## Hg5Se4Te (R3m), -2.4% uniaxial strain along [0001]
DFT-PBEsol results
minimum optical phonon frequency ω_min at the Γ point (imaginary modes negative): 14.58 1/cm

## Hf2PtSSe5 (P3m1), under an applied pressure of 4 GPa
r2SCAN+rVV10 results
minimum optical phonon frequency ω_min at the Γ point (imaginary modes negative): 30.60 1/cm

## chalcopyrite GeSb2Zn, -3% isotropic strain within the (001) plane
PET-OMAD-S (machine-learned potential) results
minimum optical phonon frequency ω_min at the Γ point (imaginary modes negative): 48.04 1/cm

## CaZrP2 (calcium zirconium phosphide) (R-3m)
PET-OMAD-S (machine-learned potential) results
minimum optical phonon frequency ω_min at the Γ point (imaginary modes negative): 152.8 1/cm

## AgAuS2 (C2/m)
DFT-PBEsol results
minimum optical phonon frequency ω_min at the Γ point (imaginary modes negative): 39.72 1/cm

## Cs3MoNaO8W (P3m1), -0.5% isotropic strain within the (0001) plane
DFT-r2SCAN results
minimum optical phonon frequency ω_min at the Γ point (imaginary modes negative): 36.52 1/cm
mean high-frequency relative permittivity: 2.739
isotropically averaged refractive index n(λ → ∞): 1.655
birefringence (ne − no): 0.031

## Cd2ZnTe3 (P3m1), +0.5% biaxial strain in the (0001) plane
DFT-PBEsol results
minimum optical phonon frequency ω_min at the Γ point (imaginary modes negative): 27.04 1/cm

## Ga4AlAs3N2 (C2), at 4 GPa
DFT-r2SCAN results
minimum optical phonon frequency ω_min at the Γ point (imaginary modes negative): 110.2 1/cm

## tetragonal barium titanium oxide (P4mm)
DFT-r2SCAN results
minimum optical phonon frequency ω_min at the Γ point (imaginary modes negative): -127.7 1/cm
mean high-frequency relative permittivity: 5.460
isotropically averaged refractive index n(λ → ∞): 2.337
birefringence (ne − no): -0.151
experiment: electronic permittivity = 5.4, refractive index = 2.4 (average index), size of the birefringence = 0.056 (single crystal, at 546 nm, 298 K)

## Hg2ZnSeTe2 (Imm2)
DFT-r2SCAN results
minimum optical phonon frequency ω_min at the Γ point (imaginary modes negative): 14.61 1/cm

## InAl6P6As (R3m)
DFT-r2SCAN results
minimum optical phonon frequency ω_min at the Γ point (imaginary modes negative): 43.98 1/cm

## Br2PSbSr4 (I-4m2), under an applied pressure of 2 GPa
DFT-r2SCAN results
minimum optical phonon frequency ω_min at the Γ point (imaginary modes negative): 52.28 1/cm
mean high-frequency relative permittivity: 5.807
isotropically averaged refractive index n(λ → ∞): 2.410

## BrIPb (R-3m), +1% isotropic strain within the (0001) plane
PET-OMAD-S+D3(BJ) (machine-learned potential) results
minimum optical phonon frequency ω_min at the Γ point (imaginary modes negative): 20.18 1/cm

## Mo2B3 (molybdenum boride) (Imm2)
PET-OMat-S (machine-learned potential) results
minimum optical phonon frequency ω_min at the Γ point (imaginary modes negative): 200.2 1/cm

## CSi3 (P-3m1)
GFN1-xTB (tight binding) results
minimum optical phonon frequency ω_min at the Γ point (imaginary modes negative): 48.94 1/cm

## Ta-Co compound Ta2Co (I4/mcm), under biaxial strain of +2% in the (110) plane, other dimensions fixed
PET-OMAD-S (machine-learned potential) results
minimum optical phonon frequency ω_min at the Γ point (imaginary modes negative): 85.46 1/cm

## Mg2SeTe (P3m1), under an applied pressure of 1.5 GPa
DFT-PBEsol results
minimum optical phonon frequency ω_min at the Γ point (imaginary modes negative): 42.14 1/cm
orientation-averaged phonon thermal conductivity at 300 K: 5.931 W/mK
lattice thermal conductivity perpendicular to the c axis at 300 K: 6.183 W/mK
κL,c(300 K): 5.425 W/mK
mean κ_lat of the monoisotopic crystal at T = 300 K: 6.124 W/mK

## Cu2O3Si (Cmc2_1), +0.8% isotropic strain within the (100) plane
PET-MAD-S 1.6+D3(BJ) (machine-learned potential) results
minimum optical phonon frequency ω_min at the Γ point (imaginary modes negative): 59.32 1/cm

## Ca2PtNiGe2 (P-4m2)
DFT-PBEsol results
minimum optical phonon frequency ω_min at the Γ point (imaginary modes negative): 68.12 1/cm

## Li-Pd-Sn compound LiPd2Sn (Fm-3m)
PET-MAD-S 1.6 (machine-learned potential) results
minimum optical phonon frequency ω_min at the Γ point (imaginary modes negative): 114.0 1/cm

## TaWS3Te (P3m1), +3% uniaxial strain along [1-100]
rVV10 results
minimum optical phonon frequency ω_min at the Γ point (imaginary modes negative): 20.30 1/cm

## C2F4 (P21/c), at 4 GPa
DFT (LDA) results
minimum optical phonon frequency ω_min at the Γ point (imaginary modes negative): 89.34 1/cm

## half-Heusler PdSnZr, +1% isotropic strain within the (111) plane
DFT-r2SCAN results
minimum optical phonon frequency ω_min at the Γ point (imaginary modes negative): 168.3 1/cm

## orthorhombic nickel germanide (Pnma), +1% uniaxial strain parallel to [001]
PET-OMAD-S (machine-learned potential) results
minimum optical phonon frequency ω_min at the Γ point (imaginary modes negative): 101.4 1/cm